Computed values

compound  symmetry  system  functional  total energy per atom referenced to zero strain [meV/atom]  applied uniaxial stress (σ > 0 for tension) [GPa]
Al2 Ga1 P3  Imm2, no. 44  +2% uniaxial strain along [100]  r²SCAN  3.471  2.730